When a free-standing (001) slab of monoclinic (P21/c) ZrO2 with 6 cation layers (2×1 cell, bare, doped with 1 N for O and 1 F for O per 54 Å² cell, dopants in the middle layers) is calculated with PBEsol on r2SCAN+rVV10 geometries (remark: not checked against measurements), the solution energy (taking up HF and NH3 and giving off H2O) is 1.690 eV per N and the magnitude of the change on doping in the vacuum-level step is 0.11 eV.